At the PBEsol at r2SCAN's lattice level, La on Al's site next to Si on Al's site in alpha-Al2O3 (R-3c) (charge -1, C1 symmetry) shows an average Si–O bond length over 3 bonds to the defect Si of 1.717 angstrom.
According to PBEsol at r2SCAN's lattice, C on O's site next to Si on Ga's site in beta-Ga2O3 (C2/m) (charge 0, at a 3-fold site of O and a 4-fold site of Ga, C1 symmetry) has an average Si–O bond length over 3 bonds to the defect Si of 1.685 angstrom and a C–Si bond length at the defect of 1.778 angstrom.